compound	case	functional	remark	result
bare (-111)-oriented monoclinic ZrO2 surface	ordered monolayer of the carboxylic acid C5H10O2 (R-COOH → RCOO* + H*, R = butyl, H* on a surface anion)	BEEF-vdW on rev-vdW-DF2 geometries	not checked against measurements; a small difference, which magnifies errors	reaction energy per additional molecule as coverage goes from 2.25 to 4.51 nm⁻² (negative if favourable) -1.1 eV
2H-tungsten diselenide	Hf_W	G₀W₀@r2SCAN + r2SCAN+rVV10 relaxation energies	spin-orbit coupling matters here, and is left out; less sure for a partly filled d or f shell; not converged with the cell's size; not checked against measurements	(-2/-1) CTL above the VBM 0.79 eV
gaseous YMe2(OH)⁻	doublet, anion of: hydroxodimethylyttrium	ωB97X-D3(BJ)	-	Y partial atomic charge (Hirshfeld) 0.20 e; net Hirshfeld charge of each methyl (CH3) ligand -0.42 e; Hirshfeld charge on the hydroxyl group -0.35 e; Hirshfeld Nα − Nβ for the Y atom 0.90; Hirshfeld ρs per Me ligand 0.04; spin population (Hirshfeld) of the hydroxido ligand 0.01
gas-phase electron-impact dissociative ionization CF3Cl + e⁻ → Cl⁺ + CF3 + 2e⁻	-	B2GP-PLYP-D3(BJ)//ωB97X-D3(BJ)	this method's mean absolute error is over its lab check's limit	thermochemical threshold at 0 K 16.44 eV
(101)-oriented alpha-cristobalite SiO2 with 4.9 Q3 Si-OH surface sites per nm²	band of the skeletal bend at C bonded to three C and N (mixed with the skeletal bend at Mo bonded to three N and O; rock of CH3 bonded to C; the 2nd highest in wavenumber of 3 such; one mode per cell) at the reacting site after the step O-H* + Mo(NtBu)2(NMe2)2 → O-Mo(NtBu)2(NMe2)* + HNMe2, lateral cell size 1.6 nm²	rev-vdW-DF2	such values missed their lab check in r2SCAN+rVV10; the product may have lower forms	harmonic wavenumber 454 cm⁻¹
dissociation of an isolated ZrCl3Br molecule into ZrCl2Br and Cl⁻ upon capture of a free electron	-	PBE0-D3(BJ)//ωB97X-D3(BJ)	not checked against measurements	thermochemical threshold at 0 K 1.34 eV
(111) facet of In2O3 in the bixbyite structure, hydroxylated to 3.4 bridging OH per nm²	C atom (in C9H24HfN3; bonded to 2 H, N and C; one of 3 alike) of the adsorbed product of the step O-H* + Hf(NEtMe)4 → O-Hf(NEtMe)3* + HNEtMe, coverage = 0.56/nm2	r2SCAN ΔSCF on r2SCAN+rVV10 geometries	not checked against measurements; the product may have lower forms	shift in C 1s core binding energy relative to carbon attached to 2 H, N and another C in Hf(NMeEt)4 gas -1.45 eV; initial-state part of the C 1s shift (relative to C bonded to 2 H, N and C in gaseous Hf(NEtMe)4) -0.42 eV; final-state (screening) part of the C 1s shift (relative to C bonded to 2 H, N and C in gaseous Hf(NEtMe)4) -1.03 eV
W(CO)6 adsorbed on Si0.5Ge0.5(100)-(2×1), with one Cl on each dimer atom	coverage 0.82 per nm², intact	RPBE-D3//r2SCAN+rVV10	not checked against measurements; one random arrangement of the alloy	adsorption energy, negative when adsorption is favourable -0.32 eV
pristine TiN(100)	ordered monolayer of the alkyne C6H10 (R-C≡CH → RCC* + ½ H2, R = butyl), 4.48 molecules per square nanometre, with 2 in the computational cell	BEEF-vdW on rev-vdW-DF2 geometries	this kind of calculation missed its lab check; such changes were mostly too negative	ΔWF upon coating 0.99 eV
gaseous IrO2F	name: fluorodioxoiridium	ωB97X-D3(BJ)	-	distance between the central Ir atom and a coordinating O atom 1.667 angstrom; d(Ir–F) 1.872 angstrom; θ_F-Ir-O 113 degrees; O-Ir-O bond angle 133 degrees
CH3C(CH2)CHC(CH2)CH2* → CH3C(CH)CHC(CH2)CH2* + H* on Ru(10-15)	-	r2SCAN+rVV10//rev-vdW-DF2	the same calculation in rev-vdW-DF2 missed its lab check	barrier height from the adsorbed reactant to the transition state 0.81 eV
clean Mo(110) surface	reaction Mo(PhEt)2 → C16H19Mo* + H* (by C-H scission; Mo(PhEt)2 = bis(ethylbenzene)molybdenum) at a full inhibitor layer of butanethiol (bound by BuSH → C4H9S* + ½ H2; 5.9 per nm²), less one molecule per cell,, lateral cell area: 1.54 nm²	r2SCAN+rVV10	not checked against measurements; a structure isn't fully relaxed; an unconfirmed saddle	ETS − E(separated reactants) 1.20 eV; inhibitor-induced shift in transition-state energy (inhibited minus uninhibited surface, each at its best site) 4.72 eV
amorphous mixed oxide of indium, gallium and zinc in the atomic proportions 3:1:1	O atom (bonded to 1 In, 1 Ga and 2 Zn at 1.84 to 2.15 Å), quenched sample no. 2, free of defects	r²SCAN	such values missed their lab check; a learned potential made the glass; the sign means little, as η is near 1	¹⁷O quadrupole coupling constant (C_Q) -2.55 MHz; electric field gradient asymmetry parameter 0.93
non-crystalline Ga-Zn oxide of metal composition Ga:Zn = 5:1	Zn atom (bonded to 4 O; 3.46 Å from the defect) at an O vacancy holding one H (charge +1; as H on metal; the missing O was bonded to 2 Ga and 1 Zn; nearest metals Ga at 1.9 Å, Ga at 2.0 Å, Ga at 3.2 Å, Ga at 3.3 Å and Zn at 3.5 Å)	HSE06 on r2SCAN geometries	such values missed their lab check; a learned potential made the glass	nuclear quadrupole coupling constant C_Q of ⁶⁷Zn 40.3 MHz
gas-phase DEA reaction SnOCl2 + e⁻ → SnOCl⁻ + Cl	-	r2SCAN-D4//ωB97X-D3(BJ)	not checked against measurements	thermochemical threshold at 0 K -0.31 eV
Ru adatom on the Si-terminated (210) surface of CsCl-type RuSi	bulk-terminated, minimum-surface-energy termination	r2SCAN + transition-state theory with r2SCAN vibrations	this method missed its lab check on pure metals' adatoms; a lower path may exist; uses lower magnetic states in which it wasn't relaxed; this ideal face wouldn't be stable in equilibrium	log10[Dd (cm²/s)] across [001] at T = 300 °C -29.6; log10(δD_s / cm³ s⁻¹) at 100 °C across [001], stoichiometric crystal -67.4; log10(δD_s / cm³ s⁻¹) at 300 °C across [001], stoichiometric crystal -46.3; log10(δD_s / cm³ s⁻¹) at 400 °C across [001], stoichiometric crystal -40.5